DFT results

We ran HSE06-D3(BJ)//r2SCAN+rVV10 with a ωB97M-V cluster correction on the etch step (*O)Si(CH3)3 + H2O(g) → *OH + Si(CH3)3(OH)(g) (H2O breaking the last Si-O back bond) on α-cristobalite SiO2(101) at a single-silanol coverage of 4.9 groups/nm² (1.63 nm² slab model) (remark: r2SCAN+rVV10 missed its lab check on barriers) and found that its E_act (adsorbed reactants → TS) is 1.76 eV, its ETS (relative to separated reactants) is 1.13 eV and its reverse activation barrier with respect to the adsorbed final state is 1.55 eV.